Simulation summary

PBEsol ΔSCF on r²SCAN+rVV10 geometries gives a Xe atom (no bond to the surface) of reacted XeF2 (split into Xe (with no bond to the surface) and 2 × F (on Ta)) on bare Ta(110) (coverage 0.81 per nm²) (remark: its lab check passed, but had no case like this; other products may be lower) a Xe 3d5/2 core-level binding energy relative to E_F (calibrated against one experimental peak) of 670.26 eV.